DFT results

We ran HISS on the N_O defect in amorphous InGaZnO4 (at an O site originally bonded to Zn at 1.97 Å, In at 2.06 Å, In at 2.20 Å, In at 2.21 Å) (remark: a learned potential made the glass; not checked against measurements, and a related check on crystals missed; one site in one model) and found that its trap depth E_c − E_t (+/-) is 1.89 eV and its trap level E_t − E_v (+/-) is 1.38 eV.